DFT results

Calculations on an oxygen divacancy in HfSiO₄ (I4₁/amd, no. 141) (charge +1, spin 1/2, about C2v symmetry, nucleus: O with 1 Si at 1.66 Å and 2 Hf at 2.13 to 2.28 Å, 1.66 Å from the atom with the most spin, mean of 2 alike) with DD-PBE0 on HSE06 geometries yield an isotropic ¹⁷O hyperfine constant A_iso of -3.19 MHz, an electron–nuclear dipolar coupling constant T for ¹⁷O (A∥ = A_iso + 2T) of -5.32 MHz, a ¹⁷O CQ of -2.78 MHz and a Voronoi atomic spin population ρ of 0.032 electrons.